Calculated properties

| compound | space group | functional | result |
|---|---|---|---|
| TiHf2N2 | C2/m | r2SCAN | average distance between Ti and its 3 nearest neighbours 2.057 Å |
| ordered HfZr0.75Ti0.25O | Cm | r2SCAN | average distance between Ti and its 3 nearest neighbours 2.219 Å; average distance between Zr and its 3 nearest neighbours 2.319 Å |